First-principles data

With TASK, we obtain for a near-interface V_Si at Al$_{2}$O$_{3}$/4H-SiC(0001) (0.8 Å into 4H-SiC from interface 1, the Si face (0001) against Al$_{2}$O$_{3}$, site bonded to 3 C + 1 O) (remark: one site in one model; a metastable level in HSE06; the defect moves or rebonds away from this site; the same calculation in HSE06 missed its lab check) an ε(+2/+1) − E$_{VBM}$, 4H-SiC of 1.79 eV.
With DFT (r2SCAN), we obtain for C_i near the interface of nitrided SiO$_{2}$ with polar-face 4H-SiC (0.6 Å into the amorphous SiO2 from interface 2, the C face, (000-1), of 4H-SiC against nitrided SiO2, bonded to 1 C + 3 Si at charge +2, bonded to 1 C + 2 Si at charge -4) (remark: one site in one model; one charge is only metastable; includes a wider rearrangement of the stack; the defect moves or rebonds away from this site; the same calculation in HSE06 missed its lab check) an ε(0/-1) − E$_{VBM}$, 4H-SiC of 2.68 eV.